Calculated properties

r2SCAN ΔSCF on r2SCAN+rVV10 geometries run on hydroxyl-covered monoclinic ZrO2(-111) with a bridging OH density of 4.5 × 10¹⁴ cm⁻², surface Zr atom (bonded to 6 O, and to S of the adsorbate; 1.3 Å below the adsorbate-free surface's top heavy atom) beside intact adsorbed BuSH, coverage 0.75 × 10¹⁴ cm⁻² (remark: its lab check passed, but had no case like this; its calibration, in a metal, may not carry over; at best metastable, as a reacted form is lower; a bond of the surface opens; less sure for a transition metal in a compound) finished: core-level Zr 3d5/2 binding energy (from the vacuum level of the adsorbate-free surface, calibrated to one measured line) = 186.25 eV